Within r²SCAN+rVV10, V(NMe2)4 adsorbed on bare Cu(111) (1.14 intact molecules per nm²) is found to have a shortest bond from adsorbate N to surface Cu of 2.15 Å, a largest change in V-N bond length on adsorption of 0.114 Å, a largest change in C-N bond length on adsorption of 0.021 Å and a largest change in C-H bond length on adsorption of 0.010 Å.